DFT results

## 4H-SiC, substitutional beryllium impurity at the carbon site (BeC), C_k site, net magnetic moment 3 μB when the charge is +1 and 2 μB when it is 0
DFT (r2SCAN) results
remark: one charge is never the lowest (negative U); the same atoms are lower as another defect; the spin is unsure; such values missed their lab check
emission width at 0 K (electron capture at charge +1): 0.38 eV

## monoclinic HfO$_{2}$ (P2$_{1}$/c, monoclinic), substitutional phosphorus impurity at the oxygen site (PO), O site with Hf coordination number 3 and average bond distance 2.08 Å, supercell moment 1 μB for charge 0, 0 μB for charge -1
HISS results
remark: one charge is never the lowest (negative U); such values missed their lab check
emission width at 0 K (electron capture at charge 0): 0.53 eV